DFT results

Q: What does r²SCAN give for CaZnPb (P6₃mc, No. 186)?
A: The nearest-neighbour Zn–Pb distance is 2.83 Å and the nearest-neighbour Ca–Zn distance is 3.08 Å.

Task: estimate the r²SCAN result for cubic Laves phase HfZn₂.
Answer: DOS(EF) 0.45 per eV per atom

Q: What does r²SCAN give for CaLaCuGa (F4̄3m, No. 216) (remark: metallic, and in good metals electrons carry most of the heat)?
A: The electronic thermal conductivity LσT at 300 K (Wiedemann–Franz) is 16 W/mK, the bulk-to-shear modulus ratio is 2.07, the longitudinal wave velocity is 3.97 km s⁻¹, the transverse elastic wave velocity vt is 2.15 km s⁻¹, the vm is 2.40 km s⁻¹, the characteristic Debye temperature Θ is 246 K and the κL,min is 0.55 W/mK.

Task: estimate the r²SCAN result for Li₂AcReN₄ (Pmn2₁, No. 31).
Answer: rhenium electric field gradient (Vzz) 11.2 ×10²¹ V/m², Re-site field-gradient asymmetry parameter 0.67, absolute value of the nuclear quadrupole coupling constant of rhenium 524 MHz and position of the highest-frequency peak in the rhenium NQR spectrum 146 MHz

Q: What does r²SCAN give for melilite-type Sr₂MgSi₂O₇?
A: The average Bader charge of Sr is 1.67 e, the average Bader charge of Mg is 1.75 e, the average Bader charge of Si is 3.30 e and the average Bader charge of O is -1.67 e.

Q: What does r2SCAN+rVV10 give for C₁₅H₁₃Cl₃N₃NdO (P1̄, No. 2)?
A: The C 2p orbital occupancy per atom is 2.8, the C 2p-band center vs. VBM (occupied states) is -4.89 eV, the O 2p orbital occupancy per atom is 5.0, the O 2p-band center vs. VBM (occupied states) is -4.42 eV, the Cl 3p orbital occupancy per atom is 5.6 and the Cl 3p-band center vs. VBM (occupied states) is -1.18 eV.

Task: estimate the r²SCAN result for SrCu₂TiS₄ (I222, No. 23).
Answer: average Bader charge of Sr 1.59 e, average Bader charge of Cu 0.44 e, average Bader charge of Ti 1.80 e and average Bader charge of S -1.07 e

Task: estimate the r2SCAN+rVV10 result for C₂H₂N₄O₁₂ (P2₁/c, No. 14).
Answer: nearest-neighbour C–H distance 1.09 Å, nearest-neighbour N–O distance 1.19 Å and nearest-neighbour C–O distance 1.40 Å

Q: What does r2SCAN+U give for Li₄MnNbW₂O₁₂ (P1, No. 1)?
A: The absolute value of the spin moment μS at the Mn site (SOC included) is 3.33 μ_B.

Task: estimate the r²SCAN result for RhIrPt₆ (C2/m, No. 12).
Answer: Rh 4d PDOS at EF (states/eV/Rh atom) 1.62, Ir 5d PDOS at EF (states/eV/Ir atom) 1.83 and Pt 5d PDOS at EF (states/eV/Pt atom) 1.11

Task: estimate the r²SCAN result for FeNiGa (P3m1).
Answer: net spin moment 0.99 Bohr magnetons per atom

Task: estimate the r²SCAN result for CoNi12Rh3 (P4/mmm).
Answer: saturation magnetisation μ_0M_s 0.94 T and spin polarisation at the Fermi level -77 %

Q: What does r2SCAN+rVV10 give for BiAsTeSe₂ (R3m, No. 160)?
A: The hole eff. mass (ab plane) is 0.32 m_e and the hole effective mass along the c axis is 0.33 m_e.

Q: What does r²SCAN give for U₄C₂N (R3̄m, No. 166)?
A: The carbon electric field gradient (Vzz) is -0.47 ×10²¹ V/m², the C-site field-gradient asymmetry parameter is 0.00, the nitrogen electric field gradient (Vzz) is -0.44 ×10²¹ V/m², the N-site field-gradient asymmetry parameter is 0.00, the absolute value of the nuclear quadrupole coupling constant of nitrogen is 0.217 MHz and the position of the highest-frequency peak in the nitrogen NQR spectrum is 0.163 MHz.

Q: What does r2SCAN+U shifted to the HSE06 gap give for Ca2CoNb2O8 (C2/c)?
A: The long-wavelength refractive index is 2.10, the electronic dielectric constant is 4.43, the refractive index at 589 nm is 2.16, the long-wavelength birefringence is 0.059, the Δn(589 nm) is 0.064 and the Abbe value is 27.

Q: What does r²SCAN give for CaAcOsO6 (P312)?
A: The Ac 6d orbital occupancy per atom is 1.0, the occupied Ac 6d band centre relative to EF is -3.99 eV, the Ac 5f orbital occupancy per atom is 0.4, the occupied Ac 5f band centre relative to EF is -3.45 eV, the Os 5d orbital occupancy per atom is 4.8 and the occupied Os 5d band centre relative to EF is -6.42 eV.

Task: estimate the r²SCAN result for K2PtIn2O6 (C2/m).
Answer: potassium electric field gradient (Vzz) -4.18 ×10²¹ V/m², K-site field-gradient asymmetry parameter 0.03, absolute value of the nuclear quadrupole coupling constant of potassium 6.10 MHz, position of the highest-frequency peak in the potassium NQR spectrum 3.05 MHz, indium electric field gradient (Vzz) 9.63 ×10²¹ V/m² and In-site field-gradient asymmetry parameter 0.04

Task: estimate the r²SCAN result for Ta₂Cr₃Cu (P6₃/mmc, No. 194).
Answer: bare intraband plasma frequency ħω_p 3.54 eV, lowest plasmon excitation energy 20.03 eV, solar energy absorption of an opaque layer 37 %, visible light transmittance of a 10 nm film 14 % and average interband ε₂ between 800 and 2500 nm 49

Q: What does r2SCAN shifted to the HSE06 gap give for InS₂BrO₈ (C2/m, No. 12)?
A: The long-wavelength refractive index is 1.64, the electronic dielectric constant is 2.69, the refractive index at 589 nm is 1.66, the long-wavelength birefringence is 0.246, the Δn(589 nm) is 0.274 and the Abbe value is 39.

Q: What does r²SCAN give for Heusler YAu2In (Fm-3m) (remark: metallic, and in good metals electrons carry most of the heat)?
A: The electronic thermal conductivity LσT at 300 K (Wiedemann–Franz) is 35 W/mK, the bulk-to-shear modulus ratio is 4.50, the longitudinal wave velocity is 3.33 km s⁻¹, the transverse elastic wave velocity vt is 1.38 km s⁻¹, the vm is 1.56 km s⁻¹, the characteristic Debye temperature Θ is 169 K and the κL,min is 0.45 W/mK.

Q: What does r2SCAN+U give for Ba2CrO3Cl (P4/nmm)?
A: The TCW is 12 K.

Task: estimate the r²SCAN result for Mg2RhB6 (Pbam).
Answer: ⟨V_Bader⟩(Mg) 5.0 Å3, ⟨V_Bader⟩(Rh) 15.0 Å3 and ⟨V_Bader⟩(B) 9.8 Å3

Task: estimate the r2SCAN shifted to the HSE06 gap result for SmHS (P-6m2) (remark: 4f levels left out).
Answer: calculated absorption onset relative to the band gap 0.58 eV, direct absorption edge (α = 10 μm⁻¹) 3.96 eV, α_dir(589 nm) 0.00 per μm and theoretical maximum power conversion efficiency of a 0.5 μm thick solar cell from direct absorption 3.0 %

Task: estimate the r²SCAN result for Zn₄Ga₅Al₂ (C2/m, No. 12).
Answer: plasma frequency 7.38 eV, root-mean-square Fermi velocity 10.2 ×10⁵ m/s, ρλ 10.1 ×10⁻¹⁶ Ω m², minimum plasma frequency 6.24 eV, maximum plasma frequency 8.01 eV and resistivity scaling figure of merit ρλ for the best axis 8.99 ×10⁻¹⁶ Ω m²

Q: What does HSE06 give for Ga₂SbTe₄ (P4/nnc, No. 126)?
A: The calculated Eg (direct) is 1.39 eV, the calculated electronic band gap Eg with SOC included is 1.22 eV and the calculated direct band gap with SOC is 1.25 eV.

Q: What does r²SCAN give for the 119Sn Mössbauer spectrum of Sr3Sn2Ge2 (Immm)?
A: The isomer shift (IS) at the Sn site relative to CaSnO₃ or SnO₂ is 2.03 mm/s, the Sn quadrupole splitting is 1.58 mm/s, the tin electric field gradient (Vzz) is -19.0 ×10²¹ V/m² and the Sn-site field-gradient asymmetry parameter is 0.17.

Task: estimate the r²SCAN result for argyrodite-type Ag₇TaS₆ (Pc, No. 7).
Answer: electron density-of-states effective mass 0.30 m_e, effective density of states at the conduction band edge at 300 K 4.1e+18 per cm³, ΔE to next CB 0.50 eV, hole mass 1.3 m_e, effective hole mass for density of states calculations 2.1 m_e and NV (300 K) 7.4e+19 per cm³

Q: What does r²SCAN give for NiAuSe₂ (P6₃/mmc, No. 194)?
A: The absolute value of the spin moment μS at the Ni site (SOC included) is 0.80 μ_B.

Q: What does r²SCAN give for Sc₂WRu₅Si₂ (P4/mbm, No. 127)?
A: The nearest-neighbour Ru–Si distance is 2.35 Å, the nearest-neighbour W–Ru distance is 2.63 Å and the nearest-neighbour Sc–Si distance is 2.78 Å.

Q: What does r2SCAN+rVV10 give for ScTeS (Cmcm, No. 63)?
A: The colour parameter L* is 65, the a* is -5, the CIELAB b* is 5 and the C* value in CIELAB color space is 7.

Q: What does HSE06 give for Ce4PaO10 (I4/m)?
A: The highest Ce on-site moment magnitude within atom-centered spheres is 0.47 μ_B.

Task: estimate the r²SCAN result for MgIrPtGa (F-43m).
Answer: ε2^inter(0.5 eV) 49, ε2^inter(0.75 eV) 33, ε2^inter(1 eV) 27, ε2^inter(1.25 eV) 25, ε2^inter(1.5 eV) 21 and ε2^inter(2 eV) 16